Relaxed structures from a DFT study of Na on Mg's site next to Ti on Mg's site in MgO (Fm-3m)

They can include metastable forms and reference structures, such as a clean host or a free molecule. Learned potentials proposed many of the starting structures, and made any amorphous part.

A periodic cell (Mg78NaO80Ti, charge -1, net moment 2 μB), relaxed in DD-r2SCAN (33.3% exact exchange):
160
Lattice="4.1658 8.3316 -8.3316 8.3316 8.3316 4.1658 8.3316 -8.3316 4.1658" pbc="T T T"
Mg 4.164 8.314 -8.313
O 6.362 6.248 -6.247
Na 4.175 6.258 -6.248
Mg 6.231 8.314 -6.247
O 10.413 12.496 -4.263
O 8.332 2.083 -4.165
Mg 10.417 2.081 -4.163
Mg 4.164 4.182 -4.167
O 6.254 4.163 -4.157
Mg 8.329 4.169 -4.166
O 10.413 4.168 -4.162
Mg 12.494 4.166 -4.166
Mg 6.23 6.247 -4.182
O 8.344 6.249 -4.152
Mg 10.413 6.249 -4.164
O 12.492 6.25 -4.161
O 6.25 8.334 -4.163
Mg 8.329 8.327 -4.171
O 10.415 8.328 -4.168
O 8.332 10.415 -4.165
Mg 10.418 10.419 -4.175
Mg 12.497 12.514 -4.163
O 4.163 6.247 -4.053
Mg 6.243 0.006 -2.083
O 8.314 0.016 -2.084
Mg 10.432 -0.005 -2.083
O 12.497 0.114 -2.082
O 2.082 2.074 -2.07
Mg 4.162 2.084 -2.079
O 6.247 2.084 -2.082
Mg 8.33 2.083 -2.084
O 10.402 2.097 -2.082
Mg 12.497 2.097 -2.082
O 14.591 2.095 -2.082
O 4.171 4.154 -2.058
Mg 6.244 4.169 -2.082
O 8.33 4.166 -2.081
Mg 10.41 4.166 -2.083
O 12.496 4.172 -2.083
Mg 14.583 4.166 -2.084
O 6.258 6.25 -2.07
Mg 8.326 6.248 -2.084
O 10.416 6.248 -2.079
Mg 12.497 6.248 -2.082
O 14.578 6.25 -2.085
O 8.327 8.329 -2.082
Mg 10.411 8.323 -2.083
O 12.5 8.324 -2.082
Mg 14.587 8.329 -2.081
Mg 8.316 10.401 -2.085
O 10.403 10.365 -2.083
Mg 12.515 10.386 -2.082
O 14.596 10.397 -2.081
Mg 16.664 10.415 -2.081
O 12.541 12.381 -2.082
Ti 10.432 12.516 -2.083
Mg 14.575 12.515 -2.081
Mg 6.247 -2.084 0.001
O 8.318 -2.084 0.01
Mg 10.43 -2.083 -0.002
O 2.084 -0.001 0.001
Mg 4.162 -0.005 0.006
O 6.248 -0.001 -0.002
Mg 8.335 -0.002 -0.003
O 10.411 0.006 0.007
Mg 12.495 -0.017 -0.017
Mg 2.078 2.077 0.007
O 4.166 2.079 0.002
Mg 6.249 2.08 -0.002
O 8.332 2.081 -0.003
Mg 10.418 2.081 -0.002
O 12.497 2.097 0.012
Mg 14.575 2.081 -0.005
Mg 4.165 4.162 0.002
O 6.251 4.164 -0.003
Mg 8.335 4.162 -0.004
O 10.417 4.168 -0.003
Mg 12.496 4.166 0.002
O 14.576 4.167 -0.005
Mg 16.667 4.169 -0.01
O 8.335 6.25 -0.005
Mg 10.416 6.249 0.002
O 12.5 6.249 -0.002
Mg 14.579 6.248 -0.004
O 16.651 6.248 -0.013
Mg 18.763 6.249 0.002
Mg 6.249 6.252 -0.003
Mg 8.332 8.335 0
O 10.415 8.328 0.002
Mg 12.495 8.331 0.006
O 14.578 8.33 0
Mg 16.666 8.331 0.002
O 18.743 8.337 -0.006
Mg 10.417 10.419 0.011
O 12.496 10.402 0.012
Mg 14.578 10.418 -0.001
O 10.412 -4.168 0.097
Mg 6.248 -4.169 2.086
O 8.321 -4.165 2.094
Mg 10.416 -4.163 2.104
Mg 4.18 -2.082 2.085
O 6.25 -2.083 2.086
Mg 8.332 -2.083 2.084
O 10.4 -2.074 2.108
Mg 12.494 -2.083 2.1
O 4.178 0.011 2.084
Mg 6.25 0.002 2.08
O 8.33 0 2.082
Mg 10.417 -0.001 2.084
O 12.496 0.012 2.096
Mg 14.572 -0.005 2.08
Mg 4.166 2.081 2.081
O 6.25 2.076 2.071
Mg 8.333 2.084 2.08
O 10.415 2.083 2.084
Mg 12.495 2.081 2.082
O 14.576 2.079 2.083
Mg 6.255 4.169 2.062
O 8.341 4.154 2.058
Mg 10.413 4.169 2.083
O 12.498 4.166 2.084
Mg 14.57 4.163 2.082
O 16.613 4.155 2.082
Mg 8.332 6.248 2.067
O 10.428 6.249 2.071
Mg 12.494 6.25 2.087
O 6.239 6.257 2.058
O 14.574 6.251 2.08
Mg 16.635 6.266 2.082
O 18.629 6.293 2.083
O 8.332 8.343 2.07
Mg 10.41 8.327 2.089
O 12.497 8.331 2.086
O 8.33 6.246 4.054
O 8.33 -6.236 4.158
O 10.411 -4.164 4.171
Mg 10.411 -2.079 4.169
O 12.494 -2.08 4.169
Mg 8.33 0 4.162
O 10.413 0.002 4.17
Mg 12.497 0.005 4.167
O 14.58 0.005 4.163
O 8.331 2.071 4.155
Mg 10.412 2.087 4.169
O 12.498 2.085 4.167
Mg 14.579 2.085 4.167
O 16.663 2.086 4.165
O 10.42 4.163 4.16
Mg 12.495 4.169 4.171
O 14.577 4.164 4.169
Mg 16.667 4.169 4.175
Mg 10.397 6.247 4.185
O 12.51 6.248 4.156
O 12.491 -4.165 6.237
Mg 12.502 -2.083 6.247
O 12.499 0 6.248
Mg 14.585 -0.001 6.249
O 14.58 2.082 6.248
Mg 16.664 2.082 6.254
O 12.511 4.154 6.251

A periodic cell (Mg78NaO80Ti, charge +1), relaxed in r2SCAN:
160
Lattice="4.2038 8.4076 -8.4076 8.4076 8.4076 4.2038 8.4076 -8.4076 4.2038" pbc="T T T"
Mg 4.198 6.3 -6.309
O 6.307 6.311 -6.293
Mg 6.305 8.361 -6.333
O 8.402 8.414 -6.293
O 8.408 2.104 -4.2
Mg 10.503 2.106 -4.205
O 12.627 2.101 -4.191
Mg 4.205 4.199 -4.205
O 6.308 4.201 -4.206
Mg 8.407 4.199 -4.205
O 10.499 4.203 -4.212
Mg 12.626 4.21 -4.192
O 4.215 6.313 -4.207
Mg 6.305 6.266 -4.198
O 8.394 6.313 -4.204
Mg 10.517 6.297 -4.2
Mg 8.438 8.37 -4.203
O 10.5 8.421 -4.204
O 6.305 8.493 -4.183
O 8.3 10.505 -4.199
Mg 10.558 10.509 -4.204
O 10.516 12.599 -4.189
O 12.617 14.716 -4.199
Mg 6.302 0.006 -2.102
O 8.403 -0.003 -2.1
Mg 10.501 -0.003 -2.105
O 12.615 0.006 -2.088
O 2.099 2.09 -2.124
Mg 4.203 2.107 -2.109
O 6.3 2.103 -2.097
Mg 8.397 2.099 -2.104
O 10.502 2.089 -2.086
Mg 12.569 2.121 -2.136
O 4.214 4.204 -2.116
Mg 6.302 4.199 -2.097
O 8.403 4.204 -2.102
Mg 10.487 4.21 -2.108
O 12.503 4.189 -2.086
Na 14.712 4.235 -2.133
O 6.305 6.313 -2.111
Mg 8.408 6.302 -2.097
O 10.496 6.316 -2.102
Mg 12.627 6.296 -2.107
Mg 16.8 6.296 -2.106
O 14.713 6.417 -2.089
Mg 6.303 8.375 -2.068
O 8.398 8.419 -2.111
Mg 10.517 8.402 -2.1
O 12.599 8.421 -2.103
Mg 14.714 8.428 -2.106
Mg 8.436 10.509 -2.066
O 10.497 10.51 -2.117
Mg 12.616 10.51 -2.1
O 14.718 10.516 -2.105
Mg 16.816 10.51 -2.095
Mg 10.514 12.615 -2.099
O 12.614 12.613 -2.101
Mg 14.715 12.606 -2.102
O 14.712 2.007 -1.95
Mg 2.102 2.127 -0.05
Mg 6.304 -2.095 0.005
O 8.402 -2.102 -0.006
Mg 10.502 -2.104 -0.002
Mg -0.001 0.001 -0.002
O 2.102 0.013 0.008
Mg 4.203 0.001 -0.003
O 6.299 0.001 0.001
Mg 8.399 -0.003 0
O 10.517 0.014 -0.001
Mg 12.58 -0.037 0.001
O 4.186 2.1 0.012
Mg 6.307 2.106 -0.003
O 8.398 2.099 0.003
Mg 10.46 2.102 -0.001
O 12.717 2.098 0.004
Ti 14.712 2.128 -0.026
Mg 4.188 4.209 0.012
O 6.312 4.203 -0.007
Mg 8.4 4.207 0
O 10.501 4.191 0.012
Mg 12.568 4.24 -0.02
Mg 16.856 4.24 -0.019
Mg 6.302 6.298 0.011
O 8.405 6.308 -0.001
Mg 10.503 6.311 -0.005
O 12.625 6.295 0.001
O 16.8 6.295 0.003
Mg 18.923 6.312 -0.003
Mg 14.712 6.358 -0.024
Mg 8.41 8.403 0.006
O 10.507 8.406 -0.005
Mg 12.611 8.415 -0.006
O 14.712 8.428 0.013
Mg 16.813 8.415 -0.003
O 18.919 8.409 0.007
Mg 10.515 10.507 0
O 12.608 10.512 -0.006
Mg 14.713 10.512 0.003
O 10.508 12.611 -0.01
O 14.712 4.052 0.095
O 14.711 2.081 2.015
Mg 6.308 -4.202 2.109
O 8.395 -4.205 2.088
Mg 10.51 -4.198 2.082
Mg 4.21 -2.108 2.1
O 6.303 -2.1 2.103
Mg 8.411 -2.106 2.104
O 10.511 -2.09 2.085
Mg 12.603 -2.112 2.108
Mg 6.312 -0.005 2.101
O 8.407 -0.001 2.101
Mg 10.504 -0.007 2.107
O 12.619 0.009 2.092
Mg 4.244 2.121 2.068
O 6.31 2.089 2.118
Mg 8.409 2.098 2.103
O 10.519 2.102 2.086
Mg 12.58 2.1 2.139
O 4.311 4.189 2.118
Mg 6.326 4.211 2.098
O 8.41 4.203 2.106
Mg 10.503 4.208 2.104
O 12.614 4.192 2.095
Mg 14.711 4.232 2.148
O 16.808 4.192 2.094
O 6.316 6.317 2.107
Mg 8.408 6.311 2.103
O 10.512 6.307 2.1
Mg 12.61 6.31 2.101
O 14.71 6.298 2.089
Mg 16.812 6.309 2.102
O 18.915 6.307 2.101
O 8.409 8.413 2.104
Mg 10.51 8.409 2.096
O 12.609 8.408 2.102
O 10.509 -4.216 4.093
O 8.406 -2.101 4.204
Mg 10.509 -2.116 4.218
O 12.613 -2.1 4.203
Mg 8.418 -0.005 4.208
O 10.514 0.014 4.19
Mg 12.604 -0.007 4.215
O 14.714 0.01 4.198
O 8.418 2.103 4.202
Mg 10.507 2.102 4.207
O 12.625 2.104 4.196
Mg 14.712 2.097 4.243
O 16.801 2.101 4.193
Mg 8.415 4.207 4.207
O 10.513 4.205 4.203
Mg 12.606 4.207 4.21
O 14.709 4.191 4.196
Mg 16.817 4.208 4.208
Mg 10.51 6.303 4.196
O 12.61 6.306 4.204
O 12.625 0.014 6.308
Mg 14.712 -0.003 6.313
O 14.718 2.103 6.312
Mg 16.817 2.107 6.305
O 12.611 4.205 6.303

A periodic cell (Mg78NaO80Ti, net moment 1 μB), relaxed in r2SCAN:
160
Lattice="4.2038 8.4076 -8.4076 8.4076 8.4076 4.2038 8.4076 -8.4076 4.2038" pbc="T T T"
Mg 4.198 6.304 -6.308
O 6.306 6.309 -6.298
Mg 6.305 8.374 -6.338
O 8.414 8.401 -6.301
O 8.405 2.104 -4.204
Mg 10.506 2.105 -4.204
O 12.613 2.1 -4.201
Mg 4.206 4.202 -4.203
O 6.308 4.205 -4.206
Mg 8.406 4.202 -4.206
O 10.496 4.205 -4.215
Mg 12.628 4.206 -4.19
O 4.212 6.314 -4.206
Mg 6.305 6.29 -4.2
O 8.397 6.314 -4.204
Mg 10.516 6.3 -4.2
Mg 8.436 8.392 -4.205
O 10.51 8.411 -4.203
O 6.305 8.464 -4.195
O 8.406 10.508 -4.204
Mg 10.531 10.51 -4.206
O 10.524 12.609 -4.189
Mg 12.614 12.613 -4.201
Mg 6.303 0.001 -2.103
O 8.404 -0.005 -2.103
Mg 10.503 0 -2.107
O 12.604 -0.006 -2.097
O 14.713 1.987 -2.07
O 2.103 2.09 -2.117
Mg 4.202 2.106 -2.103
O 6.304 2.102 -2.1
Mg 8.401 2.099 -2.105
O 10.494 2.09 -2.101
Mg 12.597 2.121 -2.121
O 4.217 4.206 -2.116
Mg 6.303 4.203 -2.099
O 8.402 4.206 -2.105
Mg 10.489 4.206 -2.108
O 12.499 4.198 -2.095
Na 14.713 4.218 -2.122
O 6.305 6.316 -2.109
Mg 8.407 6.308 -2.099
O 10.496 6.318 -2.102
Mg 12.627 6.291 -2.105
Mg 16.799 6.291 -2.104
O 14.713 6.413 -2.092
O 8.401 8.415 -2.107
Mg 10.516 8.405 -2.1
O 12.601 8.419 -2.101
Mg 14.713 8.423 -2.102
Mg 8.423 10.511 -2.085
O 10.507 10.51 -2.104
Mg 12.612 10.51 -2.1
O 14.714 10.515 -2.102
Mg 16.816 10.51 -2.098
Mg 10.512 12.613 -2.099
O 12.615 12.614 -2.098
Mg 14.713 12.61 -2.101
Mg 6.305 -2.096 0.006
O 8.404 -2.102 -0.003
Mg 10.504 -2.101 -0.001
O 2.102 -0.005 -0.007
Mg 4.204 0.001 -0.002
O 6.304 -0.001 -0.001
Mg 8.403 -0.002 -0.001
O 10.507 0.005 -0.002
Mg 12.581 -0.016 -0.002
Mg 2.102 2.122 -0.006
O 4.201 2.099 0.002
Mg 6.306 2.106 -0.001
O 8.403 2.1 -0.001
Mg 10.487 2.103 -0.005
O 12.611 2.1 -0.001
Ti 14.712 2.131 -0.021
Mg 4.188 4.206 0.014
O 6.316 4.206 -0.011
Mg 8.403 4.206 -0.001
O 10.492 4.201 0.011
Mg 12.577 4.221 -0.02
Mg 16.847 4.221 -0.019
Mg 6.302 6.301 0.008
O 8.404 6.31 -0.001
Mg 10.505 6.307 -0.005
O 12.619 6.296 0.002
Mg 14.712 6.32 -0.02
O 16.806 6.296 0.003
Mg 18.92 6.308 -0.004
Mg 8.409 8.407 0.005
O 10.509 8.405 -0.002
Mg 12.614 8.409 -0.003
O 14.712 8.421 0.013
Mg 16.811 8.409 -0.004
O 18.915 8.407 0.002
Mg 10.514 10.506 0.002
O 12.611 10.511 -0.002
Mg 14.712 10.51 0.004
O 10.512 12.613 -0.004
O 14.712 4.112 0.114
O 4.201 -4.201 2.1
Mg 6.309 -4.203 2.107
O 8.397 -4.204 2.089
Mg 10.511 -4.202 2.087
Mg 4.21 -2.104 2.101
O 6.306 -2.101 2.103
Mg 8.412 -2.106 2.105
O 10.511 -2.09 2.087
Mg 12.605 -2.107 2.107
Mg 6.311 -0.001 2.1
O 8.408 -0.002 2.101
Mg 10.505 -0.004 2.106
O 12.616 0.006 2.096
Mg 14.711 -0.013 2.13
Mg 4.217 2.12 2.083
O 6.319 2.09 2.105
Mg 8.408 2.098 2.102
O 10.509 2.102 2.097
Mg 12.593 2.102 2.119
O 14.711 2.094 2.103
O 4.314 4.198 2.11
Mg 6.324 4.207 2.098
O 8.409 4.204 2.105
Mg 10.504 4.205 2.102
O 12.603 4.199 2.105
Mg 14.711 4.222 2.149
O 16.819 4.198 2.106
O 6.317 6.317 2.105
Mg 8.408 6.31 2.102
O 10.509 6.306 2.099
Mg 12.61 6.305 2.101
O 14.711 6.302 2.1
Mg 16.812 6.304 2.101
O 18.915 6.305 2.102
O 8.408 8.411 2.102
Mg 10.511 8.409 2.1
O 12.611 8.405 2.101
O 10.51 -4.209 4.092
Mg 8.407 -8.406 4.203
O 8.407 -2.101 4.203
Mg 10.509 -2.119 4.22
O 12.614 -2.099 4.202
Mg 8.414 -0.004 4.208
O 10.511 0.012 4.193
Mg 12.604 -0.004 4.213
O 14.713 0.003 4.204
O 8.412 2.103 4.205
Mg 10.506 2.102 4.205
O 12.613 2.104 4.204
Mg 14.712 2.099 4.224
O 16.812 2.101 4.202
O 10.508 4.205 4.206
Mg 12.605 4.205 4.209
O 14.709 4.201 4.207
Mg 16.818 4.205 4.209
O 8.411 6.307 4.206
Mg 10.509 6.303 4.196
O 12.61 6.304 4.204
O 12.622 0.012 6.308
Mg 14.711 -0.002 6.31
O 14.715 2.103 6.308
Mg 16.819 2.106 6.308

A periodic cell (Mg78NaO80Ti, charge -1, net moment 2 μB), relaxed in r2SCAN:
160
Lattice="4.2038 8.4076 -8.4076 8.4076 8.4076 4.2038 8.4076 -8.4076 4.2038" pbc="T T T"
Mg 4.202 8.389 -8.389
Na 4.212 6.314 -6.305
O 6.42 6.305 -6.304
Mg 6.288 8.389 -6.304
O 10.508 12.61 -4.302
O 8.407 2.102 -4.203
Mg 10.512 2.1 -4.201
Mg 4.199 4.221 -4.206
O 6.309 4.201 -4.196
Mg 8.405 4.207 -4.204
O 10.508 4.205 -4.2
Mg 12.608 4.204 -4.204
Mg 6.286 6.304 -4.22
O 8.42 6.306 -4.19
Mg 10.508 6.306 -4.202
O 12.606 6.307 -4.198
O 6.307 8.41 -4.201
Mg 8.405 8.404 -4.209
O 10.51 8.405 -4.205
O 8.408 10.51 -4.203
Mg 10.513 10.517 -4.212
Mg 12.608 12.628 -4.2
O 4.201 6.304 -4.09
Mg 6.301 0.006 -2.102
O 8.391 0.014 -2.103
Mg 10.527 -0.005 -2.102
O 12.61 0.114 -2.101
O 2.101 2.094 -2.089
Mg 4.2 2.103 -2.098
O 6.304 2.103 -2.101
Mg 8.407 2.101 -2.103
O 10.497 2.116 -2.102
Mg 12.612 2.116 -2.101
O 14.724 2.114 -2.101
O 4.209 4.192 -2.076
Mg 6.301 4.207 -2.102
O 8.406 4.204 -2.1
Mg 10.505 4.204 -2.102
O 12.61 4.209 -2.102
Mg 14.716 4.204 -2.103
O 6.315 6.307 -2.088
Mg 8.402 6.306 -2.103
O 10.511 6.306 -2.098
Mg 12.611 6.305 -2.101
O 14.711 6.307 -2.104
O 8.404 8.406 -2.101
Mg 10.505 8.399 -2.102
O 12.613 8.401 -2.101
Mg 14.72 8.406 -2.1
Mg 8.394 10.498 -2.104
O 10.497 10.464 -2.102
Mg 12.626 10.483 -2.101
O 14.728 10.494 -2.1
Mg 16.816 10.51 -2.1
O 12.649 12.495 -2.101
Ti 10.528 12.631 -2.102
Mg 14.708 12.629 -2.1
Mg 6.305 -2.104 0.002
O 8.395 -2.103 0.01
Mg 10.526 -2.105 -0.004
O 2.103 -0.002 0.001
Mg 4.2 -0.005 0.006
O 6.306 -0.002 -0.002
Mg 8.411 -0.003 -0.003
O 10.506 0.004 0.006
Mg 12.609 -0.018 -0.017
Mg 2.097 2.095 0.007
O 4.204 2.097 0.002
Mg 6.306 2.098 -0.002
O 8.408 2.099 -0.003
Mg 10.513 2.1 -0.002
O 12.611 2.116 0.012
Mg 14.708 2.1 -0.005
Mg 4.203 4.2 0.002
O 6.308 4.202 -0.003
Mg 8.411 4.2 -0.004
O 10.512 4.206 -0.004
Mg 12.611 4.204 0.002
O 14.71 4.205 -0.004
Mg 16.823 4.207 -0.008
Mg 6.306 6.31 -0.003
O 8.411 6.307 -0.005
Mg 10.512 6.306 0.002
O 12.614 6.306 -0.002
Mg 14.713 6.305 -0.004
O 16.803 6.305 -0.013
Mg 18.935 6.302 0.003
Mg 8.408 8.411 0
O 10.51 8.405 0.002
Mg 12.609 8.407 0.006
O 14.711 8.406 0
Mg 16.819 8.406 0.002
O 18.914 8.412 -0.005
Mg 10.512 10.517 0.009
O 12.61 10.497 0.012
Mg 14.711 10.513 -0.001
O 10.507 -4.206 0.099
Mg 6.306 -4.207 2.104
O 8.397 -4.203 2.113
Mg 10.511 -4.201 2.124
Mg 4.218 -2.101 2.104
O 6.307 -2.102 2.105
Mg 8.408 -2.102 2.102
O 10.495 -2.093 2.127
Mg 12.608 -2.102 2.119
O 4.216 0.011 2.103
Mg 6.307 0.003 2.1
O 8.406 0 2.101
Mg 10.512 -0.001 2.102
O 12.61 0.012 2.116
Mg 14.705 -0.005 2.099
Mg 4.204 2.1 2.1
O 6.307 2.095 2.09
Mg 8.409 2.104 2.099
O 10.51 2.102 2.103
Mg 12.609 2.1 2.101
O 14.71 2.099 2.102
Mg 6.312 4.207 2.08
O 8.417 4.192 2.077
Mg 10.507 4.207 2.102
O 12.612 4.204 2.103
Mg 14.703 4.2 2.101
O 16.769 4.192 2.101
O 6.296 6.314 2.076
Mg 8.408 6.305 2.086
O 10.523 6.306 2.09
Mg 12.608 6.307 2.106
O 14.708 6.307 2.098
Mg 16.788 6.321 2.101
O 18.8 6.343 2.102
O 8.408 8.419 2.089
Mg 10.505 8.404 2.108
O 12.612 8.407 2.105
O 8.406 6.304 4.091
O 8.406 -6.293 4.196
O 10.506 -4.202 4.21
Mg 10.506 -2.098 4.207
O 12.608 -2.099 4.207
Mg 8.406 0 4.2
O 10.508 0.002 4.208
Mg 12.611 0.005 4.205
O 14.714 0.006 4.201
O 8.406 2.09 4.193
Mg 10.507 2.106 4.207
O 12.612 2.104 4.205
Mg 14.712 2.104 4.205
O 16.815 2.105 4.203
O 10.514 4.201 4.199
Mg 12.609 4.207 4.209
O 14.711 4.202 4.207
Mg 16.822 4.207 4.211
Mg 10.491 6.304 4.223
O 12.625 6.305 4.194
O 12.606 -4.203 6.294
Mg 12.616 -2.102 6.304
O 12.613 0 6.305
Mg 14.718 -0.002 6.306
O 14.713 2.1 6.305
Mg 16.817 2.101 6.311
O 12.625 4.192 6.308
